Computed values

formula; system; method; remark; binding energy E_b of the fluorine 1s level with respect to the vacuum level of the surface without adsorbates (calibrated to one measured line) [eV]
fluorinated monoclinic HfO2(-111) surface (18.3 F/nm²); F atom (bonded to Hf of the surface) of intact adsorbed ClF3, surface coverage 0.76 nm⁻²; r²SCAN ΔSCF on r²SCAN+rVV10 geometries; "its lab check passed, but had no case like this; the surface is metastable, as it has a lower form; partly dissociated, with a bond stretched by over 18%; a bond of the surface opens"; 691.65